First-principles data

With r2SCAN, we obtain for Nb12Se3S [Fm-3, no. 202] a V/N of 16.8 Å3/atom. With MACE-MPA-0 (machine-learned potential), we obtain for Sc2Cu2In [P4/mbm, no. 127] a V/N of 18.5 Å3/atom. With HSE06, we obtain for LiAl2In3S4Se4 [P-4] a V/N of 25.2 Å3/atom. With r2SCAN, we obtain for Cu3Al [C2/m, no. 12] a V/N of 12.1 Å3/atom. With rev-vdW-DF2, we obtain for ZnGa2Se4 (zinc gallium selenide) [Cm, no. 8] a V/N of 23.7 Å3/atom. Calculations on Y2NiGa [P4/mmm, no. 123] with SevenNet-l3i5 (machine-learned potential) yield a V/N of 21.3 Å3/atom. Calculations on Ga2AlInP3As [Cm, no. 8] with HSE06 yield a V/N of 22.2 Å3/atom. Calculations on Tl3SbAs2Te6 [C2/m] with SOGGA yield a V/N of 29.8 Å3/atom.